First-principles data

PET-MAD-S 1.6 (machine-learned potential) predicts that Pb8Bi4I3Br in R-3m has a cell volume per atom of 37.7 Å³/atom.
BEEF-vdW gives a Sb-for-Pt substitution (Sb_Pt) in TiPtTe4 in P-3m1 (1 of 4 replaced) a mean density of states in a window of roughly ±0.4 eV centred on EF of 0.534 states/eV per atom.
DFT-PBEsol predicts that neutral antisite Sc on the Pd sublattice (Sc_Pd) (10-fold site) in ScPdSn in P-62c (36-site supercell, all Δμ = 0 relative to the elemental phases) (remark: doubtful) has a formation energy E_f of 2.74 eV.
DFT-r2SCAN predicts that the (110) facet of NbRuRhAl in P4mm (8.5 Å thin film) has a work function of 4.41 eV.
SCAN+rVV10 gives LuAgTe2 in P-42_1m a theoretical smallest valence-to-conduction band gap at the same k-point of 0.977 eV.
DFT-PBEsol gives Na substituting for Ca in CaIn2Ge2 in P-3m1 (1 in 6) a substitutional energy of 1.42 eV.
MS-B86bl predicts that neutral antisite P on the Ta sublattice (P_Ta) (site 1 of 3) in Ta3Nb3AsP5 in Cm (36-site supercell, all Δμ = 0 relative to the elemental phases) (remark: doubtful: it includes the strain energy of another functional's geometry) has a formation energy E_f of 4.08 eV.
r2SCAN+rVV10 gives neutral antisite Mn on the Sr sublattice (Mn_Sr) (site 3 of 3) in Sr3Mn2FeO9 in P3m1 (45-atom supercell) a mean density of states in a window of roughly ±0.4 eV centred on EF of 0.148 states/eV per atom, a DOS spin polarization near EF of 65.95 %, a total spin magnetic moment of the cell of 17 μB and a largest local spin magnetic moment μ_spin of 3.641 μB.
DFT-HSE06 gives Rb4IBr3F4 in Amm2 a cell volume per atom of 28.6 Å³/atom.
DFT-r2SCAN gives a Te-for-Se substitution (Te_Se) (site 1 of 3) in Bi3AsSe3 in P2_1/m (1 of 12 replaced) (remark: doubtful: the cells may differ in a second way, such as a distortion that only some of them made, so their differences needn't come from the stated change) a substitutional energy of 0.29 eV.
PET-OMat-S (machine-learned potential) gives NbVCrCo in I4/mmm a ΔEf of -0.02 eV/atom.
DFT-HSE06 predicts that the (110) facet of Sc5Ru4Rh in P4/mmm (6.7 Å thin film) (remark: doubtful: it includes the strain energy of another functional's geometry) has a γ_surf of 2.13 J/m2.
When AuCu3 (Pm-3m) is measured, a = 3.75 Å (L1_2). DFT-r2SCAN predicts that L12 AuCu3 has a lattice constant a of 3.734 Å, a ρ_calc of 12.36 g/cm^3, a nearest-neighbor distance averaged over all atoms of 2.641 Å and a mean separation ⟨d⟩ between copper and its 12 closest neighbors of 2.641 Å.
DFT-PBEsol predicts that Ti2TaFe in I4/mmm (remark: doubtful: it relaxed to a cell whose proportions differ from the given one's by over 8%) has a mean density of states in a window of roughly ±0.4 eV centred on EF of 1.090 states/eV per atom, a DOS spin polarization near EF of 0.66 % and a largest local spin magnetic moment μ_spin of 0.199 μB.
BEEF-vdW gives Li2NbO3 in C2/m (remark: doubtful: it includes the strain energy of another functional's geometry) a ΔEf of -2.41 eV/atom.
DFT-PBEsol predicts that an Al-for-Co substitution (Al_Co) in ScFeCo2C in P4/mmm (1 of 12 replaced) has a mean density of states in a window of roughly ±0.4 eV centred on EF of 0.725 states/eV per atom, a DOS spin polarization near EF of -10.11 %, a total spin magnetic moment of the cell of 2.143 μB and a largest local spin magnetic moment μ_spin of 0.264 μB.